{"compound": "gallium(III) arsenide", "system": "B atom occupying an As lattice site (BAs), charge -2, Td symmetry, local vibrational mode: the only one, 3-fold degenerate", "method": "DFT-r2SCAN", "fraction of the mode's kinetic energy localized on the defect's B atom": 0.93}
{"compound": "gallium(III) nitride", "system": "As-B pair (AsN–BGa), charge +2, C1 symmetry, local vibrational mode: the 3rd highest of 8, mostly of atoms other than the defect's B", "method": "DFT-r2SCAN", "remark": "may lie within the host's longitudinal optical band", "mode kinetic energy fraction on N at 1.53 Å from the defect's B": 0.31, "mode kinetic energy fraction on N at 1.54 Å from the defect's B": 0.30, "mode kinetic energy fraction on N at 1.55 Å from the defect's B": 0.20, "fraction of the mode's kinetic energy localized on the defect's B atom": 0.08}